DFT results

According to PBEsol, Si: the Si(001) surface with 1 Sb, 1 Si and 3 H added, structure ed775d has an energy from the start of -0.86 eV.